Simulation summary

Ti$_{2}$TaRu$_{6}$Al$_{3}$ intermetallic (P-3m1, No. 164), (10-10)-oriented surface, film thickness 11.1 Å
functional: r2SCAN
work function Φ: 4.17 eV

TiVN (titanium vanadium nitride) (P4/nmm, No. 129), (100)-oriented surface, film thickness 6.0 Å
functional: PBEsol
work function Φ: 3.51 eV